First-principles data

formula  symmetry  system  functional  remark  result  lab value
ordered Sn$_{0.5}$Ge$_{0.5}$  No. 12  +4.5% isotropic strain within the (010) plane  PBEsol  -  density of states N(E) averaged over approximately E$_{F}$ ± 0.2 eV 0.460 states/eV per atom; E$_{strain}$ 15.74 meV/atom; average in-plane stress (tensile positive) 0.256 GPa  -
Pt$_{2}$Ru$_{3}$  No. 164  -  LDA (VWN)  -  density of states N(E) averaged over approximately E$_{F}$ ± 0.2 eV 1.403 states/eV per atom  -
AlPd$_{3}$Hf$_{2}$Cl$_{2}$  No. 119  -  PBE+D3(BJ)  -  density of states N(E) averaged over approximately E$_{F}$ ± 0.2 eV 0.443 states/eV per atom  -
ordered ZrSe$_{0.5}$Te$_{1.5}$  No. 156  -  r2SCAN  doubtful  density of states N(E) averaged over approximately E$_{F}$ ± 0.2 eV 0.199 states/eV per atom  -
VCoO$_{4}$  No. 65  +2% isotropic strain within the (100) plane  PBE  -  density of states N(E) averaged over approximately E$_{F}$ ± 0.2 eV 0.556 states/eV per atom; average in-plane stress (tensile positive) 10.06 GPa  -
WTaSe$_{4}$  No. 187  -  PBEsol  -  density of states N(E) averaged over approximately E$_{F}$ ± 0.2 eV 0.441 states/eV per atom  -
TiTaCSi  R3m  -  LAK  -  density of states N(E) averaged over approximately E$_{F}$ ± 0.2 eV 0.534 states/eV per atom; Fermi velocity averaged over the Fermi surface 4.843 10⁵ m/s  -
Cu$_{4}$ScY$_{3}$  No. 229  -  r2SCAN  -  density of states N(E) averaged over approximately E$_{F}$ ± 0.2 eV 0.597 states/eV per atom  -
monoclinic Al2B6Cu  C2/m  -3.6% biaxial strain parallel to (001), zero out-of-plane strain  PBEsol  -  density of states N(E) averaged over approximately E$_{F}$ ± 0.2 eV 0.169 states/eV per atom; average in-plane stress (tensile positive) -20.30 GPa  -
ordered Hf$_{0.5}$Zr$_{0.5}$N  No. 187  +0.5% [1$\bar{1}$00] uniaxial strain  WC  -  density of states N(E) averaged over approximately E$_{F}$ ± 0.2 eV 0.261 states/eV per atom  -
Co$_{2}$SSb$_{2}$O  No. 6  -1.5% isotropic strain within the (010) plane  PBEsol  doubtful  density of states N(E) averaged over approximately E$_{F}$ ± 0.2 eV 0.228 states/eV per atom  -
SnNiRhMn  No. 216  -  revPBE  -  density of states N(E) averaged over approximately E$_{F}$ ± 0.2 eV 0.734 states/eV per atom; Fermi velocity averaged over the Fermi surface 4.152 10⁵ m/s; degree of spin polarisation around E$_{F}$ -33.82 %; max. atomic spin moment m$_{s}$ 3.625 Bohr magnetons  -
PbSbO3  Pm-3m  -  WC  -  density of states N(E) averaged over approximately E$_{F}$ ± 0.2 eV 0.149 states/eV per atom  -
InLiAsCl  No. 187  -  r2SCAN  -  density of states N(E) averaged over approximately E$_{F}$ ± 0.2 eV 1.061 states/eV per atom; Fermi velocity averaged over the Fermi surface 2.292 10⁵ m/s  -
ordered Hf$_{0.2}$Ti$_{0.8}$N  No. 71  external pressure of 16 GPa  RPBE  -  density of states N(E) averaged over approximately E$_{F}$ ± 0.2 eV 0.383 states/eV per atom  -
Mg$_{4}$BaSi$_{3}$  No. 123  -  PBE  -  density of states N(E) averaged over approximately E$_{F}$ ± 0.2 eV 0.162 states/eV per atom; G$_{VRH}$ 41.80 GPa; isotropic Young's modulus in the Voigt–Reuss–Hill (VRH) scheme 98.72 GPa; C11 105.2 GPa; C12 23.57 GPa; C13 26.68 GPa  -
RuZrPb$_{2}$O$_{6}$  No. 25  -  PBE  -  density of states N(E) averaged over approximately E$_{F}$ ± 0.2 eV 0.315 states/eV per atom; degree of spin polarisation around E$_{F}$ -47.49 %; max. atomic spin moment m$_{s}$ 1.287 Bohr magnetons  -
CuAu$_{2}$  No. 164  -0.75% isotropic strain within the (0001) plane  PBEsol  -  density of states N(E) averaged over approximately E$_{F}$ ± 0.2 eV 0.295 states/eV per atom; Fermi velocity averaged over the Fermi surface 11.29 10⁵ m/s  -
face-centered cubic palladium  -  -  PBEsol  -  density of states N(E) averaged over approximately E$_{F}$ ± 0.2 eV 2.122 states/eV per atom; Fermi velocity averaged over the Fermi surface 2.970 10⁵ m/s; G$_{VRH}$ 53.87 GPa; isotropic Young's modulus in the Voigt–Reuss–Hill (VRH) scheme 148.6 GPa; C11 246.9 GPa; C12 184.7 GPa  shear modulus 48 GPa (polycrystal, 298 K), Young's modulus 112 GPa, C11 227.1 GPa (cubic, single crystal), C12 175.2 GPa (280 K)
PbHgBa  No. 12  -  PBE  -  density of states N(E) averaged over approximately E$_{F}$ ± 0.2 eV 0.256 states/eV per atom  -
Sn$_{3}$Th  No. 221  same cell size and shape as ThRh$_{3}$  AM05+SOC  doubtful  density of states N(E) averaged over approximately E$_{F}$ ± 0.2 eV 0.638 states/eV per atom; Fermi velocity averaged over the Fermi surface 5.775 10⁵ m/s  -
CrBaSb$_{2}$  No. 139  external pressure of 4 GPa  LAK  -  density of states N(E) averaged over approximately E$_{F}$ ± 0.2 eV 0.605 states/eV per atom; max. atomic spin moment m$_{s}$ 3.633 Bohr magnetons  -
Mg3Cd5  P3m1  +1.5% uniaxial strain along [1-100]  PBEsol  -  density of states N(E) averaged over approximately E$_{F}$ ± 0.2 eV 0.358 states/eV per atom; uniaxial stress (+ tensile, − compressive) 0.671 GPa  -
SnWTe$_{4}$  No. 156  -  rVV10  -  density of states N(E) averaged over approximately E$_{F}$ ± 0.2 eV 0.663 states/eV per atom  -